Calculated properties

According to HSE06 hybrid DFT, Ce on Ta's site in B-Ta2O5 [C2/c] has a dNN(Ce–O) at q = +1 of 2.04 Å, a Ce off-site displacement, q = +1 of 0.41 Å, a dNN(Ce–O) at q = -1 of 2.04 Å, a Ce off-site displacement, q = -1 of 0.13 Å, a dNN(Ce–O) at q = -2 of 2.17 Å and a Ce off-site displacement, q = -2 of 0.20 Å.
At the HSE06 hybrid DFT level, Ce substituting for Ti in anatase titanium dioxide shows a dNN(Ce–O) at q = +4 of 2.08 Å, a Ce off-site displacement, q = +4 of 0.15 Å, a dNN(Ce–O) at q = +3 of 2.07 Å, a Ce off-site displacement, q = +3 of 0.09 Å, a dNN(Ce–O) at q = +2 of 2.09 Å and a Ce off-site displacement, q = +2 of 0.10 Å.
According to r2SCAN meta-GGA, Ce substituting for Hf in monoclinic hafnia [P2₁/c, no. 14] has a dNN(Ce–O) at q = -1 of 2.23 Å and a Ce off-site displacement, q = -1 of 0.08 Å.
According to r2SCAN meta-GGA, Ce substituting for Si in alpha-quartz silica has a dNN(Ce–O) at q = +2 of 1.99 Å, a Ce off-site displacement, q = +2 of 1.54 Å, a dNN(Ce–O) at q = +1 of 2.00 Å, a Ce off-site displacement, q = +1 of 1.30 Å, a dNN(Ce–O) at q = 0 of 2.07 Å and a Ce off-site displacement, q = 0 of 0.29 Å.